Calculated properties

| Compound | Symmetry | Case | Method | Result |
|---|---|---|---|---|
| Zr2TcCo | Fm-3m | (110) surface | r²SCAN | E$_{vac}$ − E$_F$ 4.25 eV |
| B2 FeCo | - | - | GGA-PBEsol | average transport spin polarization P (phonon scattering only) 94 %; maximum spin polarization of the phonon-limited current over all directions 94 %; absolute value of the average spin polarisation of the phonon-limited current 94 %; smallest principal value of the phonon-limited resistivity tensor at 300 K 2.44 micro-ohm cm |
| Ga$_8$As$_7$P | No. 216 | - | HSE06 | crystal density 5.11 g/cm3; E$_{hull}$ (compound itself excluded from the hull) 4 meV per atom |
| Mg$_2$Sn$_2$As$_3$P | No. 5 | - | r²SCAN | electron DOS mass 0.11 m_0; m*$_{DOS}$,h 0.70 m_0; minimum energy separation to the next conduction band for states near the CBM 0.59 eV; effective electron mass m$_n$* in the direction of lowest mass 0.11 m_0; electron effective mass in the heaviest direction 0.13 m_0; splitting between the spin-up and spin-down conduction band minima 0.00 eV |